Calculated properties

Ag_Au (q = 0) (site 2 of 2) in orthorhombic Au₂Ag [Pnma] (supercell of 24 atoms) was studied in r2SCAN, where its mean outward displacement of first-shell atoms from the defect site equals -0.004 Å and its largest displacement magnitude among host-lattice atoms equals 0.016 Å.